Computed values

Task: estimate the vdW-DF-cx result for CdAlSiN3 (P21).
Answer: computed smallest valence-to-conduction band gap at the same k-point 2.919 eV

Q: What does HSEsol give for Y2La4Pd3Pt3 (No. 139) (in the unit cell of Ca2La4Pd3Pt3)?
A: The computed VBM–CBM gap is 0.00 eV.

Q: What does AM05 give for Hf2TaN3 (No. 12)?
A: The atomic volume is 11.1 Å^3/atom.

Q: What does HSE06 give for HfCuGe (No. 129) (remark: doubtful: it includes the strain energy of another functional's geometry)?
A: The formation energy is -0.57 eV per atom.

Q: What does GGA-PBEsol give for SrPb2SnO (P4/mmm)?
A: The atomic volume is 25.0 Å^3/atom.

Task: estimate the PET-MAD-S 1.6 (machine-learned potential) result for TiTaNbIr (No. 216) ((001) in-plane biaxial strain of -0.5%).
Answer: atomic volume 16.2 Å^3/atom

Task: estimate the GGA-PBEsol result for CsRbH4P2 (Pm).
Answer: elastic-constant Debye temperature T_D 165.9 K

Task: estimate the PET-MAD-S 1.6 (machine-learned potential) result for Mg2Cd5STe6 (No. 160) (+2.4% biaxial (0001) strain at constant perpendicular cell length).
Answer: E(ε) − E(0) 10.18 meV per atom and average in-plane stress (σ_xx + σ_yy)/2 (tensile > 0) 1.927 GPa

Task: estimate the MACE-MPA-0+D3(BJ) (machine-learned potential) result for CsLiCu2Br4 (I222) (-1% uniaxial strain along [100]).
Answer: E(ε) − E(0) 0.160 meV per atom and uniaxial stress σ (positive in tension) -0.166 GPa

Q: What does HSE06 give for Pb3Sn3SeS5 (No. 8) ((100) in-plane biaxial strain of -1.5%)?
A: The atomic volume is 26.9 Å^3/atom.

Q: What does GGA-PBEsol give for ZrAuZn2 (No. 225) (in the unit cell of TiAuZn2)?
A: The bulk resistivity at room temperature is 34.5 μΩ·cm.

Task: estimate the PET-OMAD-S+D3(BJ) (machine-learned potential) result for Na2AgP (No. 63).
Answer: formation energy -0.33 eV per atom

Q: What does HSE06 give for ordered Mg0.6Hg0.4Se0.6Te0.4 (No. 8)?
A: The effective mass of electrons is 0.14 m_0.

Q: What does PET-OMAD-S (machine-learned potential) give for LaPtAl3 (No. 107)?
A: The formation energy is -0.82 eV per atom.

Q: What does HSE06 give for Ir2Cu2Pd (No. 166) (remark: without LO-TO splitting)?
A: The highest-frequency Γ mode without LO–TO splitting is 237 cm⁻¹.

Task: estimate the GGA-PBEsol result for Zr2InN (R-3m).
Answer: lowest Γ-point phonon frequency excluding acoustic modes (imaginary reported as negative) 89.89 cm⁻¹, e-ph resistivity at 300 K (I ∥ ab) 26.89 μΩ·cm, c-axis resistivity due to electron-phonon scattering at 300 K 29.23 μΩ·cm, electron-phonon interaction constant lambda 0.374 and electron mean free path (EMFP) at 300 K 7.691 nm

Q: What does PBE0-1/3 give for CdGa2SnAs4 (No. 121)?
A: The computed smallest valence-to-conduction band gap at the same k-point is 1.715 eV.

Task: estimate the GGA-PBEsol result for Sc4PSb3 (Cmmm).
Answer: lowest Γ-point phonon frequency excluding acoustic modes (imaginary reported as negative) 78.88 cm⁻¹

Task: estimate the GGA-PBEsol result for HgZn7S6Se2 (P3m1).
Answer: lowest Γ-point phonon frequency excluding acoustic modes (imaginary reported as negative) 22.87 cm⁻¹

Q: What does r²SCAN+SOC give for PdAg3 (Pm-3m)?
A: The atomic volume is 16.6 Å^3/atom.

Task: estimate the optB88-vdW result for Sc3Se2Te2 (No. 12).
Answer: density of states within about 0.2 eV of the Fermi energy 0.447 states/eV per atom

Q: What does EAM (force field) give for Mo2Ag2Cu (No. 107) ([001] axis strained uniaxially by +1.6%) (remark: doubtful: it relaxed to a cell whose proportions differ from the given one's by over 8%)?
A: The atomic volume is 16.5 Å^3/atom.

Task: estimate the GGA-PBEsol result for ordered Ba0.5Ca0.5ZnSi (No. 164).
Answer: atomic volume 22.9 Å^3/atom

Task: estimate the GGA-PBEsol result for SrCF (No. 12) (remark: without LO-TO splitting).
Answer: highest-frequency Γ mode without LO–TO splitting 1889 cm⁻¹